Simulation summary

According to dielectric-dependent range-separated hybrid r2SCAN, Hf_B defect in a freestanding h-BN monolayer has a stable charge state at midgap Fermi level of 0.00 e, a stable charge state, max. of 1 e and a most negative stable charge state of -1 e.
According to r2SCAN+rVV10, Ni_W with adjacent adsorbed H in monolayer 2H-WS2 without substrate has a stable charge state at midgap Fermi level of 0.00 e.